N on Si's site with added H near the interface of SiO2 on Si0.75Ge0.25(001) strained to Si, 2.4 Å into the Si0.75Ge0.25 from interface 1 by HISS (remark: one site in one model; shallow levels aren't counted; includes a wider rearrangement of the stack) => lowest-energy charge state with the Fermi level at the Si$_{0.75}$Ge$_{0.25}$ valence band edge 1 e, lowest-energy charge state with the Fermi level at the Si$_{0.75}$Ge$_{0.25}$ CBM -1 e
Cu on Si's site near the interface of pseudomorphic Si0.75Ge0.25 on Si(001), 2.0 Å into the Si from interface 1, at a site bonded to 4 Si by HSE06 (remark: one site in one model; shallow levels aren't counted) => lowest-energy charge state with the Fermi level at the Si$_{0.75}$Ge$_{0.25}$ valence band edge 0.00 e, lowest-energy charge state with the Fermi level at the Si$_{0.75}$Ge$_{0.25}$ CBM -2 e